Computed values

compound & functional & remark & log10(k$_{rev}$/s⁻¹) at 300 °C, per site at unit coverages & log₁₀ of the surface reaction probability per collision from the gas phase at 300 °C \\
\hline
*SiH$_2$Br$_2$ → *SiHBr$_2$ + *H on NbSi$_2$(10$\bar{1}$2) (Si-terminated) & harmonic transition-state theory on optB88-vdW//rev-vdW-DF2 & the same calculation in rev-vdW-DF2 missed its lab check on barriers; it probably has a faster way to split & 9.3 & 0.0 \\